First-principles data

Sc-Cu-Au compound ScCu4Au (F-43m) by r2SCAN meta-GGA -> mass per unit volume 9.96 g cm⁻³, ΔE vs. competing phases -25 meV atom⁻¹, DOS at the Fermi level 0.55 per eV per atom
tungsten dioxide (P4_2/mnm), (1 1 0) surface plane by r2SCAN+U -> E_surf 1.46 J/m^2
ordered Cd0.25Zn1.75As2O7 (P1) by DFT (PBEsol) -> formation energy from the elements -1.34 eV/atom
Sc4SbTe3 (I4/mmm) by r2SCAN+rVV10 -> formation energy from the elements -1.27 eV/atom
Na3AsSe3 (P213) by derived from HSE06, and from the study of doping limits (r2SCAN+rVV10, against HSE06's band edges) -> Fermi energy range ΔE_F between the two doping limits 1.91 eV
Ba4ZnO (P4/nmm), (001) surface by r2SCAN meta-GGA -> work function Φ 2.65 eV
La3As2Se (Immm) by r2SCAN meta-GGA -> incompressibility 71 GPa
Ba3O(O2)2 (I4mm), (1 1 0) surface plane by r2SCAN meta-GGA -> E_surf 0.46 J/m^2
GaVSi7O18 (P1) by r2SCAN+rVV10 -> volume 12.8 A^3/atom
monoclinic arsenic triselenide by HSE06 hybrid DFT -> theoretical min. direct gap 2.32 eV, theoretical E_g (with SOC) 2.06 eV [observed: band gap = 1.8 eV; As2Se3 (phase not stated): smallest direct gap = 2.2 eV (single crystal, optical absorption and photoconduction)]
cristobalite-type BPO4 (I-4) by DD-r2SCANH -> theoretical band gap 12.16 eV
PbVO3(OH) (Pc) by r2SCAN+rVV10 -> formation energy from the elements -1.95 eV/atom
MnCoP (Pnma), (101) surface by r2SCAN meta-GGA -> E_surf 1.75 J/m^2
Lu2Ge2O7 (C2/m) by a search for hops corrected in HSE06 (with a learned potential, which alone relaxed some or all structures) -> copper interstitial migration energy along the most favorable pathway (HSE06) 0.57 eV
Ti2GeMo(PO4)6 (R3) by r2SCAN+U+rVV10 -> formation energy from the elements -2.48 eV/atom
lithium gallium nitride (Ia-3), (1 1 1) surface plane by r2SCAN meta-GGA -> E_vac − E_VBM 3.23 eV